First-principles data

| Formula | Space group | Case | Functional | Remark | Result |
|---|---|---|---|---|---|
| TlBiPo2 | #166 | - | r2SCAN+rVV10 | - | shear modulus 19 GPa; Young's modulus 48 GPa |
| CuMn2F6 (copper manganese fluoride) | #3 | - | r2SCAN+U | - | magnetic moment 1.0 μB per atom |
| CsInCl2 | R-3m | - | r2SCAN+rVV10 | - | formation energy -1.6 eV per atom |
| Al2SiO4F2 | #43 | - | r2SCAN | - | electronic permittivity by r2SCAN 2.55 |
| LuBi(BO3)2 | #2 | - | PBEsol | - | calculated band gap 4.1 eV |
| HfTaVO6 (hafnium tantalum vanadium oxide) | #149 | - | PBE | - | magnetic moment 0.0 μB per atom |
| K2MgSc2S5 (potassium magnesium scandium sulfide) | #160 | - | HSE06 | - | calculated least direct gap 3.14 eV |
| CaHfN2 (calcium hafnium nitride) | #129 | - | HSE06 | - | calculated band gap 2.9 eV |
| Ti5Ge3 (titanium germanide) | #193 | - | PBE | - | magnetic moment 0.0 μB per atom |
| monoclinic Mo8O23 | #13 | spin-unpolarized | r2SCAN+rVV10 | - | bulk modulus 108 GPa |
| Ga2HfSe4 (gallium hafnium selenide) | #156 | - | r2SCAN | - | density 5.71 g/cm³; energy above competing phases 2 meV/atom; cohesive energy 4.22 eV/atom |
| NdThGeP | I41md | - | r2SCAN+rVV10 | - | density 7.47 g/cm³; energy above competing phases 13 meV/atom; states at Fermi level 0.20 per eV per atom |
| KIrCl4F2 | C2/c | - | a study of an altermagnet's splitting in HSE06 (with r2SCAN's k-mesh correction) | from a coarse k-mesh | mean altermagnetic splitting in HSE06 0.018 eV |
| Li4Eu3Sb4 (lithium europium antimonide) | #71 | - | r2SCAN+rVV10 | - | formation energy -1.0 eV per atom |
| SrCm2HfO6 | #14 | - | HSE06 | - | calculated least direct gap 5.22 eV |
| Mn3O5 (manganese oxide) | #12 | - | r2SCAN+U | - | volume 11 Å³ per atom |